Simulation summary

Crystal; Space group; Functional; Result
LuNbC2; R-3m; PBEsol; theoretical energy gap 0.00 eV
Rh3Cu3Al2; R-3m; PBE; D(E) averaged from about 0.2 eV below to about 0.2 eV above E_F 0.743 states/eV per atom